DFT results

In2F3 (C2/m) / DFT-HSE06 / calculated band gap E_g: 2.02 eV
LaPt4Ni (P-31m), Ir substituting for Pt (6-fold site), 1 in 24 / DFT-HSE06 / mean density of states in a window of roughly ±0.4 eV centred on E_F: 0.532 states/eV per atom
(100)-oriented Ni4Cu5 surface (I4/mmm), 11.2 Å thick film / r²SCAN+rVV10 / vacuum work function: 4.54 eV
RbCaVI4Cl2 (C2) / mBEEF (remark: doubtful: it includes the strain energy of another functional's geometry) / E_form: -1.64 eV per atom
(101)-oriented NiCuIn4 surface (P4/mmm), 3.6 Å thick film / DFT-r2SCAN / mean density of states in a window of roughly ±0.2 eV centred on E_F: 0.514 states/eV per atom
Hf3Cu2Al7 (R-3m) / MACE-MPA-0 (machine-learned potential) / Hill shear modulus: 74.45 GPa / isotropic Young's modulus in the Voigt–Reuss–Hill (VRH) scheme: 189.5 GPa / ν_VRH: 0.272 / longitudinal sound speed in the polycrystalline material: 5.742 km/s / polycrystalline shear wave velocity: 3.212 km/s / θ_D^el: 419.6 K
InAl2N3 (Imm2), neutral N vacancy (next to 2 Al), periodic cell with 54 atoms / DD-r²SCANH / calculated widest gap in the density of states around E_F: 1.763 eV / calculated energy separation between the highest filled and lowest empty states: 1.226 eV / M_tot per cell: 1 μB / maximum site-projected spin moment: 0.049 μB
Nb3Mo13 (Pm-3m), neutral Mo vacancy (site 4 of 4), 32-atom cell, Mo-rich / DFT-HSE06 (remark: doubtful: it includes the strain energy of another functional's geometry) / E_form: 3.93 eV
NbWCo6 (P-6m2), Fe-on-Co substitution (site 1 of 2), site fraction 1/18 / HISS / mean density of states in a window of roughly ±0.4 eV centred on E_F: 0.330 states/eV per atom
K2NiF4-type Sr2RuO4 / DFT-r2SCAN / unit-cell parameter a: 3.852 Å / c: 12.79 Å / mass per unit volume: 5.955 g/cc / nearest-neighbor distance averaged over all atoms: 2.115 Å / shortest interatomic contact: 1.926 Å; vs lab value: a = 3.87, c = 12.74 Å (K2NiF4 type), density 5.911 g/cm³ (K2NiF4 type)
TaV2Ru (F-43m) / DFT-PBEsol (remark: without LO-TO splitting) / highest optical phonon frequency at Γ: 282 cm^-1
NbRh (P4/mmm), Pb-on-Nb substitution, site fraction 1/16 / HISS / mean density of states in a window of roughly ±0.4 eV centred on E_F: 0.640 states/eV per atom